First-principles data

Compound; Space group; Theory; Result
Sc3MnC4; No. 71; r2SCAN; "stiffness coefficient c11 299 GPa; stiffness coefficient c12 75.0 GPa; stiffness coefficient c13 86.6 GPa; stiffness coefficient c22 402 GPa; stiffness coefficient c23 56.4 GPa; stiffness coefficient c33 373 GPa"
PtAu; No. 166; r2SCAN; "ratio of absorption cross-section to particle volume for a small sphere suspended in water at wavelengths of 400 to 700 nm 18 μm²/μm³; ratio of absorption cross-section to particle volume for a small sphere suspended in water at wavelengths of 700 to 1350 nm 3.0 μm²/μm³"
Y2CoNi; Amm2; r2SCAN; "stiffness coefficient c11 114 GPa; stiffness coefficient c12 57.6 GPa; stiffness coefficient c13 53.0 GPa; stiffness coefficient c22 104 GPa; stiffness coefficient c23 54.6 GPa; stiffness coefficient c33 74.6 GPa"
C10H16N8O3; No. 80; r2SCAN+rVV10; "energy above the ground-state hull 204 meV per atom; cohesive energy of the solid 4.59 eV atom⁻¹; mass density 1.56 g/cm^3"
PbSe2; Pnnm; r2SCAN+rVV10 shifted to the HSE06 gap; "static index of refraction (electronic only) 3.42; ε∞ 11.7; optical constant n at 589 nm 3.09; birefringence Δn at long wavelengths 1.046; birefringence at 589 nm 1.701; energy at which direct absorption first reaches 1 per micrometre 1.09 eV"
ScAgAl; No. 189; r2SCAN; "interband imaginary permittivity ε″ at 0.5 eV 15; interband imaginary permittivity ε″ at 0.75 eV 44; interband imaginary permittivity ε″ at 1 eV 65; interband imaginary permittivity ε″ at 1.25 eV 34; interband imaginary permittivity ε″ at 1.5 eV 24; interband imaginary permittivity ε″ at 2 eV 22"
BiSb3Te6; No. 8; r2SCAN+rVV10; "DOS effective mass m*_DOS (holes) 0.14 m_e; effective density of states at the valence band edge at 300 K 1.3e+18 cm^-3; VB1–VB2 splitting 0.62 eV"
(VO)2(SeO3)2·5H2O; No. 15; r2SCAN+U+rVV10; "shear modulus μ 17.1 GPa; Young's modulus E 44.5 GPa; Poisson's ratio 0.31; mass density 2.95 g/cm^3; bulk modulus under hydrostatic loading 36.5 GPa; A^U 0.96"